crystal	system	theory	remark	F 1s BE (vs. E_vac of the adsorbate-free surface, one-point calibration to experiment) [eV]
aminated monoclinic HfO2(001) with 3.8 × 10¹⁴ cm⁻² bridging NH2 and 3.8 × 10¹⁴ cm⁻² bridging OH	F atom (bonded to B) of intact adsorbed BF3, adsorption density 0.95 nm⁻²	PBEsol ΔSCF on r2SCAN+rVV10 geometries	its lab check passed, but had no case like this; the surface is metastable, as it has a lower form	690.46